Compound; Symmetry; System; Functional; Remark; Highest optical phonon frequency at Γ [1/cm]
SnGeO4; P21/c; -1.6% biaxial strain in the (001) plane; rigid-ion Morse (force field); without LO-TO splitting; 893